{"compound": "spinel MgSc2Se4", "method": "r2SCAN + SOC", "ratio of electrical conductivity to relaxation time at 900 K without doping [×10¹⁸ per Ω m s]": 0.0010}
{"compound": "tetragonal Ba2Ca2P2Se", "space_group": "I4/mmm", "method": "r2SCAN+rVV10", "remark": "has imaginary modes; without LO-TO splitting", "maximum zone-center phonon frequency (no LO-TO splitting) [cm^-1]": 394}
{"compound": "orthorhombic Ca2MgAs2", "space_group": "Cmc21", "method": "r2SCAN+rVV10", "enthalpy of formation [eV/atom]": -1.3}
{"compound": "orthorhombic-I ZrO2", "space_group": "Pbca", "system": "n-type conduction", "method": "r2SCAN + SOC", "thermopower at 900 K for a doping level of 1e+18 cm⁻³ [μV/K]": -774, "thermopower at 900 K for a doping level of 1e+19 cm⁻³ [μV/K]": -576, "thermopower at 900 K for a doping level of 1e+20 cm⁻³ [μV/K]": -378, "thermopower at 900 K for a doping level of 1e+21 cm⁻³ [μV/K]": -184}
{"compound": "tetragonal LaIrGe", "space_group": "I41md", "method": "PBEsol + SOC", "electrical resistivity at 300 K [μΩ·cm]": 110}
{"compound": "alpha-Ta2C", "space_group": "P-3m1", "system": "at 600 K", "method": "DFT (r2SCAN)", "median v_g (heat carriers, highest-κ direction) [km/s]": 1.5, "median lifetime of heat-carrying phonons along the direction of highest thermal conductivity [ps]": 45}
{"compound": "orthorhombic LaCoB3O7", "space_group": "Cmme", "system": "at 600 K", "method": "r2SCAN+U", "lattice thermal conductivity (κ_l) along [100] [W/mK]": 5.6, "b-axis lattice thermal conductivity [W/mK]": 6.5, "c-axis lattice thermal conductivity [W/mK]": 4.4}
{"compound": "Ag2Cr2RhS6", "space_group": "C2/m", "method": "DFT (r2SCAN)", "average frequency weighted by the Ag partial VDOS [cm^-1]": 82, "average frequency weighted by the Cr partial VDOS [cm^-1]": 214, "average frequency weighted by the Rh partial VDOS [cm^-1]": 184, "average frequency weighted by the S partial VDOS [cm^-1]": 277}